First-principles data

When ordered Ge0.5Si4.5C (space group Pmm2, orthorhombic) is calculated with DFT-PBEsol, the volume is 16.4 Å³/atom.

We ran DFT-PBEsol on FeTaF6 (space group Fm-3m) and found that its volume is 16.2 Å³/atom.

We ran r2SCAN+SOC on HfCuSi2 (space group P4/nmm, tetragonal) (-2.4% (001) biaxial strain) and found that its volume is 14.7 Å³/atom.

When La2Cr2O3S2 (space group I4/mmm) is calculated with DFT-r2SCAN (remark: not the ground state), the volume is 16.5 Å³/atom.